Computed values

r²SCAN with spin–orbit coupling predicts that FeRuV [P$\bar{3}$m1, trigonal] has a MAE/V of 0.94 MJ/m³, an E$_{MAE}$ of 0.23 meV per magnetic atom, an anisotropy field B$_a$ of 2.8 T, a dimensionless magnetic hardness (κ) of 1.28, a theoretical (BH)_max of 144 kJ/m³ and a magnetic polarization J (spin only) of 0.85 T.